First-principles data

## P on the Si sublattice at the Σ5 (310)[001] symmetric tilt GB of NiSi₂ with the fluorite structure, substituting on the most open Si site, one solute atom per 0.92 nm²
r2SCAN results
remark: not checked against measurements
solute segregation energy, referenced to a substitutional site in bulk NiSi₂ (negative values favour segregation): -0.88 eV